DFT results

Compound & System & Method & Result \\
\hline
gas-phase protolysis Mo(N(CH3)2)4 + (CH3)2NNH2 → Mo(CH3N(CH3)NH)(N(CH3)2)3 + HN(CH3)2 & - & ωB97X-D3(BJ) & Mo-N distance (reacting bond in the first reactant) 1.93 Å; Mo-N Mayer bond order (reacting bond in the first reactant) 0.96; Hirshfeld charge on the Mo in the first reactant 0.64 e; H-N distance (reacting bond in the second reactant) 1.01 Å; H-N Mayer bond order (reacting bond in the second reactant) 0.99 \\
product complex of the gas-phase protolysis Mo((CH3)3CN)2(N(CH3)2)2 + CH3CH(CH3)OH → Mo(CH3CH(CH3)O)((CH3)3CN)2(N(CH3)2) + HN(CH3)2 & S = 0 & ωB97X-D3(BJ) & Mo-N distance (bond that the reaction breaks) 2.54 Å; Mo-N Mayer bond order (bond that the reaction breaks) 0.30; H-O distance (bond that the reaction breaks) 2.08 Å; H-O Mayer bond order (bond that the reaction breaks) 0.02; Mo-O distance (bond that the reaction forms) 1.96 Å; Mo-O Mayer bond order (bond that the reaction forms) 0.75 \\